- Ni₂TiHf, (112̄0)-oriented slab, thickness ≈ 8 Å, indices referred to the ordered cell, Pt substituted for the outermost Ni: r²SCAN density of states within about 0.2 eV of the Fermi energy 0.814 states/eV per atom
- La₂BaO₄ (#227), Ba-site Rb (RbBa), substitution level 1/4: r²SCAN lattice constant a 10.53 Å, ⟨d⟩ from the doped site to its 4 NNs 2.742 Å, lattice volume change on a per-atom basis 1.084 %
- Cu₂Ni₃La (#191), neutral interstitial La (Laᵢ), cell size N_atoms = 36: GGA-PBEsol density of states within about 0.4 eV of the Fermi energy 0.594 states/eV per atom
- PtV₃Zr₂ (#194), neutral antisite Pt on the Zr sublattice (Pt_Zr), cell size N_atoms = 36: BEEF-vdW density of states within about 0.4 eV of the Fermi energy 1.094 states/eV per atom
- NiW₂B₂ (#71), (010)-oriented surface, thickness t = 6.8 Å: HSE computed electronic band gap 0.00 eV
- orthorhombic SnPd₂, Sn-site W (WSn), substitution level 1/8: r2SCAN+SOC density of states within about 0.4 eV of the Fermi energy 0.454 states/eV per atom
- Cu₄Ag₄Pt₃Ru₃ (#2): r²SCAN computed electronic band gap 0.00 eV
- HfTi3C2N2 (P4mm), (110) surface, 4.4 Å film: r²SCAN nearest-neighbor distance averaged over all atoms 2.076 Å, film thickness t from the outermost nuclear positions 2.272 Å, shortest nearest-neighbor distance 2.000 Å
- NbO (#221), O-site S (SO), substitution level 1/12: GGA-PBEsol energy of substitution 4.13 eV
- Na4Se3S (P3m1): GGA-PBEsol transverse wave speed cT in a polycrystalline solid 2.035 km s⁻¹, elastic Debye temperature θD 234.6 K
- HgZn2O3 (Fdd2), In substituting for Zn (site 1 of 3), 1 in 8: HSE (remark: doubtful: it includes the strain energy of another functional's geometry) energy of substitution -0.06 eV
- SnGeS2Se2 (Cm): HSE06+D3 V/N 23.3 Å3/atom
- Cu₄RhTi (#216), Ti-site Hf (HfTi), substitution level 1/4: r2SCAN+SOC energy of substitution -0.65 eV
- InNbTaC (#187), (112̄0)-oriented surface, thickness t = 4.7 Å: r2SCAN+SOC density of states within about 0.2 eV of the Fermi energy 0.451 states/eV per atom
- Sn₂HfSe₆ (#162), isolated sheet, 2-layer stack: HSE06+D3 (remark: doubtful: two programs disagree under rev-vdW-DF2) cleavage energy 0.22 J m-2
- V₂TaSi₆ (#21), neutral Ta vacancy (Vac_Ta), cell size N_atoms = 36: r²SCAN average nearest-neighbor outward relaxation at the defect site -0.093 Å, largest atomic shift in the host crystal 0.164 Å
- Ti3Ga2N (P4132), (001) surface, 10.2 Å film: HSE density of states within about 0.2 eV of the Fermi energy 0.401 states/eV per atom
- K3ScCl6 (R-3): HSE computed largest energy gap near the Fermi level 5.913 eV, computed E_LUMO − E_HOMO 5.913 eV
- AlInCo₂Ir₂Hf₂ (#115), Co-site Rh (RhCo), substitution level 1/8: GGA-PBEsol energy of substitution -0.87 eV
- Au8In (C2/m), neutral C interstitial, 27-atom cell: GAM density of states within about 0.4 eV of the Fermi energy 0.280 states/eV per atom
- orthorhombic Cu2GeSe3 (Imm2), (010) surface, 11.7 Å film: DFT-LDA density of states within about 0.2 eV of the Fermi energy 0.118 states/eV per atom
- Hf2Ta3Ge4 (P21/c), Sb substituting for Ge (next to 1 Ge, 4 Hf and 4 Ta), 1 in 16: GGA-PBEsol energy of substitution 1.47 eV
- WPt3 (I4/mmm): EAM (force field) V/N 15.9 Å3/atom
- Sr₃Li₄Ge₂N₆ (#12), neutral Ge vacancy (VGe), 45-atom supercell, elemental reference states: DFT-LDA (remark: doubtful: it includes the strain energy of another functional's geometry) defect formation enthalpy ΔHf 7.51 eV